Ge3Sn [P3m1], (11-20) surface, 8.3 Å film, hydrogen-capped | PBEsol+D3(BJ) (remark: doubtful: it includes the strain energy of another functional's geometry) | γ (relative to bulk and molecular H₂) 0.535 J/m^2
YSc₂InN₄ [I4̄m2, no. 119] | PBE | theoretical Eg^dir 0.741 eV
FeCo, (110) slab, thickness of about 8 Å, with substitution of the outermost Co by Mo | PBE | total magnetic moment per atom 1.33 μB/atom
In3GaAl2As6 [P3m1], neutral Al vacancy (site 2 of 2), 36-atom cell, from the pure elements | PBE (remark: doubtful: it includes the strain energy of another functional's geometry) | formation enthalpy 2.58 eV
orthorhombic NiGe(100) surface [Pnma, no. 62], d_slab = 8.0 Å | r2SCAN+rVV10 | work function 4.83 eV
Sr₃MgSe₄ [Pm3̄m, no. 221] | rev-vdW-DF2 | ΔHf -1.83 eV per atom
NbVN2 [P-6m2], (11-20) surface, 5.7 Å film | PBEsol | density of states N(E) averaged over approximately EF ± 0.2 eV 0.831 states/eV per atom
GaSb | rSCAN (remark: doubtful: it includes the strain energy of another functional's geometry) | ΔHf -0.23 eV per atom [experiment: formation enthalpy = -44 kJ/mol, or -0.228 eV/atom (zincblende, 298 K)]
hexagonal Mn5Si3 [P63/mcm], Co substituting for Mn (8-fold site), 10% Co | MS2 | density of states N(E) averaged over approximately EF ± 0.4 eV 0.569 states/eV per atom | DOS spin polarization near EF -24.60 % | net spin magnetization integrated over the cell 24.94 μB | maximum local spin moment 3.053 μB
hexagonal NbSi₂(0001) surface, d_slab = 10.9 Å | PBEsol | work function 4.13 eV [experiment: NbSi2 (P6222): work function = 4.18 eV (298 K)]
four-layer hexagonal BaRuO₃, In on the Ru site, on 1 of 8 sublattice sites | r²SCAN (remark: doubtful: it includes the strain energy of another functional's geometry) | ΔE_sub -0.74 eV
t-HfO₂(100) surface, d_slab = 9.0 Å | PBE | average nearest-neighbor distance 2.063 Å | slab thickness between the outermost nuclei 7.360 Å | shortest interatomic distance d_min 2.008 Å
InAlO₃ [R32, no. 155], neutral In vacancy, 40-atom host supercell | PBEsol | average outward movement of the atoms coordinating the defect site 0.133 Å | max. displacement of host atoms 0.466 Å
PbBr2 [R-3m], sheet, 3 layers | rVV10 | cleavage energy 0.24 J/m^2
LiCuS(112̄0) surface [P6₃/mmc, no. 194], d_slab = 9.7 Å | revPBE+D3(BJ) | VBM depth below vacuum 5.35 eV
HfTa2O6 [I4/mmm], (100) surface, 7.1 Å film | revPBE (remark: doubtful: it includes the strain energy of another functional's geometry) | specific surface energy 0.63 J/m^2
Bi₃SbTe₆, neutral Sb antisite on the Bi site (site 3 of 3) in a sheet, 20-atom host supercell | HSE06@PBE (remark: doubtful) | theoretical width of the largest electronic gap close to EF 1.154 eV
Ga₂Al₂P₃Cl₃, (100) slab, around 10 Å in thickness, indices relative to the ordered structure's axes, outermost P exchanged for Sb | HSE06@PBE | theoretical bandgap energy 1.96 eV
ordered CdS₀.₂₅Se₀.₂₅Te₀.₅ [Cm, no. 8] | MACE-MPA-0+D3(BJ) (machine-learned potential) | compression modulus 44 GPa
antiperovskite Sr₃SnO | PBE+D3(BJ) (remark: doubtful) | isotropic shear modulus μ (Hill approximation) 39.13 GPa | Young's modulus (Voigt–Reuss–Hill average) 92.52 GPa | single-crystal elastic constant C11 95.13 GPa | single-crystal elastic constant C12 25.22 GPa | single-crystal elastic constant C44 42.19 GPa | Voigt-Reuss-Hill Poisson ratio ν_VRH 0.182
ordered TaAs₀.₅P₀.₅ [Imm2, no. 44] | PET-MAD-S 1.6 (machine-learned potential) | lowest zone-center optical phonon frequency (negative if imaginary) 121.5 cm-1
TaWMoP3 [Amm2], neutral P vacancy (next to 4 Ta and 2 W), 30-atom cell | PBEsol | density of states N(E) averaged over approximately EF ± 0.4 eV 0.466 states/eV per atom
TiCo₂Be [Fm3̄m, no. 225] | PBEsol (remark: doubtful: it includes the strain energy of another functional's geometry) | ΔHf -0.46 eV per atom
YTiGe(100) surface [P4/nmm, no. 129], d_slab = 4.0 Å | LDA | work function 3.30 eV